Computed values

Calculations on the initial uptake of RuO4 with no inhibitor on dimerized Si(100) (2×1) with one Si-H bond on every dimer atom vs. a-SiO₂ with [OH] = 4.1 nm⁻² (precursor at 10 Pa) with transition-state theory on rev-vdW-DF2//r2SCAN+rVV10 (no better than guessing on published processes) (remark: this method missed its lab check on sticking probabilities; first steps on ideal surfaces, not a film's selectivity; one patch of a glass that a learned potential made; the limits are for a further step that takes 1 s or no time; the slab has a lower form; this approach missed its lab check on selectivity; uptake on H-terminated Si may be too high) yield a lower limit of log₁₀[r_uptake(H-terminated Si)/r_uptake(SiO₂)] at 150 °C of 12.2, a lower limit of log₁₀[r_uptake(H-terminated Si)/r_uptake(SiO₂)] at 250 °C of 10.7, a lower limit of log₁₀[r_uptake(H-terminated Si)/r_uptake(SiO₂)] at 350 °C of 9.6, an upper-bound log10 relative uptake rate on H-passivated Si with respect to SiO₂ at 150 °C of 24.7, an upper-bound log10 relative uptake rate on H-passivated Si with respect to SiO₂ at 250 °C of 23.1 and an upper-bound log10 relative uptake rate on H-passivated Si with respect to SiO₂ at 350 °C of 21.9.